First-principles data

Crystal & Space group & Functional & Volume [Å³/atom] \\
\hline
rubidium samarium holmium telluride (Rb3SmHo2Te6) & C2/m & r²SCAN+rVV10 & 37 \\
ZrNi2Zn3 & P6/mmm & r2SCAN meta-GGA & 14 \\
V4ZnC2S & P-6m2 & r2SCAN meta-GGA & 12 \\
intermetallic Mg2Pt2In & C2/c & r2SCAN meta-GGA & 19 \\
intermetallic Sr2Cu3InSn4 & P-4m2 & r2SCAN meta-GGA & 24 \\
thallium lead copper fluoride (TlPbCu2F8) & I-4 & r2SCAN meta-GGA & 14 \\
sodium chromium sulfide (NaCr3S5) & C2/m & r2SCAN meta-GGA & 19 \\
intermetallic Na3AlBi2 & Ibam & r²SCAN+rVV10 & 29 \\
CeIrGaH & P4/nmm & r2SCAN meta-GGA & 16 \\
BaSr2Ag & Pnma & r2SCAN meta-GGA & 46 \\
SiSb & C2/m & r²SCAN+rVV10 & 28 \\
Y5CTe5 & C2/m & r²SCAN+rVV10 & 29 \\